Calculated properties

According to r²SCAN, a Zn atom (bonded to 5 O; to 4 O without the defect; 2.56 Å from the defect) at interstitial H (charge +1; as a hydroxyl; nearest metals Zn at 2.2 Å, Ga at 2.4 Å, Zn at 2.6 Å, Zn at 2.7 Å and In at 2.7 Å) in non-crystalline InGaZnO4 formed by cooling at 270 kelvin per picosecond (remark: such values missed their lab check; a learned potential made the glass) has a C_Q (e²qQ/h) of ⁶⁷Zn of 11.8 MHz and an asymmetry parameter of the nuclear quadrupole interaction of 0.44.
According to HSE06 on r²SCAN geometries, a Zn atom (with a share of the trapped electrons; neighbours O at 1.95, 2.00 and 2.06 Å; nearest metal In at 2.68 Å; 2.48 Å from the defect) at interstitial H (charge -1; as a hydroxyl; nearest metals Ga at 2.4 Å, Zn at 2.5 Å, Zn at 2.6 Å, Ga at 2.8 Å and Ga at 3.0 Å) in In-Ga-Zn oxide (amorphous, 1:1:4 metal atomic ratio) (remark: such values missed their lab check; a learned potential made the glass; it may ionize in a larger cell; metals trap two of the electrons, and in HSE06 such forms are almost never as stable as charge +1) has a C_Q (e²qQ/h) of ⁶⁷Zn of 20.0 MHz and an asymmetry parameter of the nuclear quadrupole interaction of 0.52.